Simulation summary

r2SCAN+rVV10 predicts that the reaction C=C + HBr → C(Br)-CH of one molecule with one C=C bond in a-C:H (36 at.% H, C96H54) (at one 1.35 Å bond picked for a low transition state, with the attacked C bonded to 1 H and 2 C, and the double bond's other C to 1 H and 2 C at angles of 118° and 125° to the bond, with the molecule beside it, before it reacts) (remark: the glass is a bond-switching model; the molecule is no longer intact at the start) has a Bader atomic charge Q of the attacked carbon centre of -0.10 e, a q_Bader of the double bond's other C of -0.01 e, a q_Bader(Br of the molecule) of -0.79 e and a Bader charge of the transferred hydrogen of 0.07 e.